{"formula": "rhombohedral Cu₂RuTe₃", "sg": "No. 166", "xc": "r2SCAN+rVV10", "density ρ [g cm⁻³]": 8.44, "formation energy ΔEcp relative to the most competing phases [meV per atom]": 211, "energy of cohesion [eV atom⁻¹]": 3.77, "electronic DOS g(EF) [per eV per atom]": 0.62}
{"formula": "hexagonal Ti₂V₄Mo₃C₉", "sg": "No. 187", "xc": "DFT (r2SCAN)", "total magnetic moment per atom [μB per atom]": 0.0}
{"formula": "tetragonal MgCd₂TeSe₂", "sg": "No. 119", "xc": "r2SCAN+rVV10", "E_f [eV atom⁻¹]": -0.9}
{"formula": "orthorhombic Sr₂ZnCoO₄", "sg": "No. 26", "xc": "hybrid DFT (HSE06)", "E_f [eV atom⁻¹]": -2.1}
{"formula": "LiNdCu2O4", "sg": "P42/mmc", "xc": "a test of r2SCAN's magnetic order (no splitting calculated)", "average altermagnetic splitting ⟨ΔE⟩ from HSE06 [eV]": 0.000}
{"formula": "orthorhombic Mg₄NiMn₃O₈(201) slab", "sg": "No. 21", "xc": "DFT (r2SCAN)", "E_surf [J/m2]": 1.7}
{"formula": "monoclinic MoNi₄P", "sg": "No. 12", "xc": "DFT (r2SCAN)", "density ρ [g cm⁻³]": 8.81, "formation energy ΔEcp relative to the most competing phases [meV per atom]": 68, "electronic DOS g(EF) [per eV per atom]": 0.77}
{"formula": "FeInO3", "sg": "Pnma", "xc": "hybrid DFT (HSE06)", "theoretical energy band gap [eV]": 3.0}
{"formula": "Mg2Cr3VS8", "sg": "R-3m", "xc": "hybrid DFT (HSE06)", "theoretical minimum vertical gap between the valence and conduction bands [eV]": 2.04}
{"formula": "trigonal ZrTi₃Mn₈", "sg": "No. 156", "case": "double counting: fixed, bands: pbesol, kelvin: 600", "xc": "PBEsol+DMFT at 600 K with a fixed double counting, paramagnetic", "DMFT-calculated electronic gap of the paramagnet [eV]": 0.0, "correlation-induced mass enhancement calculated with DMFT": 2.27, "γ_DMFT per f.u. [mJ/(mol K²)]": 118.4, "largest screened local moment along one axis from paramagnetic DMFT [μB]": 1.46, "largest instantaneous local magnetic moment along one axis from DMFT [μB]": 2.54}
{"formula": "half-Heusler ScNiSb(331) slab", "case": "no spin", "xc": "DFT (r2SCAN)", "remark": "may be polar", "E_surf [J/m2]": 1.7}
{"formula": "cubic ReTc₃(100) slab", "sg": "No. 223", "xc": "DFT (PBEsol)", "E_surf [J/m2]": 3.2}
{"formula": "rhombohedral Li₂MnSn₃O₈", "sg": "No. 166", "xc": "r2SCAN+U", "bulk modulus K [GPa]": 101}
{"formula": "Y2CuO4", "sg": "Cmce", "xc": "G0W0 from HSE06", "G0W0/HSE06 lowest spin-allowed direct bandgap [eV]": 4.23, "spin splitting of the conduction band edge (HSE06+G0W0) [eV]": 0.00, "HSE06+G0W0 band gap [eV]": 3.64, "VBM spin splitting (G0W0, HSE06 starting point) [eV]": 0.00}
{"formula": "tetragonal Sr₄Mg₃", "sg": "No. 139", "xc": "DFT (r2SCAN)", "density ρ [g cm⁻³]": 2.51, "formation energy ΔEcp relative to the most competing phases [meV per atom]": 62, "energy of cohesion [eV atom⁻¹]": 1.77, "electronic DOS g(EF) [per eV per atom]": 0.90}
{"formula": "trigonal PdScAlTe₅", "sg": "No. 164", "xc": "r2SCAN+rVV10", "density ρ [g cm⁻³]": 5.87, "formation energy ΔEcp relative to the most competing phases [meV per atom]": 40, "energy of cohesion [eV atom⁻¹]": 3.82, "electronic DOS g(EF) [per eV per atom]": 0.24}